Calculated properties

Crystal, Space group, Method, Piezoelectric charge coefficient d_33 along the direction of its maximum [pC/N], Maximum longitudinal piezoelectric stress coefficient [C m⁻²], "Highest e31,f of a substrate-clamped film [C m⁻²]", Hydrostatic piezoelectric charge coefficient [pC/N], Minimum principal piezoelectric strain coefficient for a field along the polar axis [pC/N], Maximum shear piezoelectric coefficient [pC/N]
CrNa4O6Sb, No. 5, r2SCAN+U, 1.4, 0.27, 0.26, 0.4, -1.1, 3.4